Sb impurity at the bcc-Mo Σ13(431)[-111] STGB (solute on the Mo site 2.9 Å away from the interface plane, boundary area of 1.01 nm² per solute atom) was studied in r2SCAN (remark: this method missed its lab check), where its segregation energy ΔE_seg from a bulk Mo substitutional site (negative if bound) equals -0.08 eV.
nickel segregated at the Mo(110)∥Ru(0001) coincidence interface (most strongly compressed Mo site, area per solute 1.05 nm², surface cells matched 15:16, θ = 24.7°, ε(Ru) = 3% and 0.9%) was studied in r2SCAN (remark: not checked against measurements; an idealized interface, with no sites tried inside the Ru), where its segregation energy ΔE_seg from a bulk Mo substitutional site (negative if bound) equals -0.38 eV.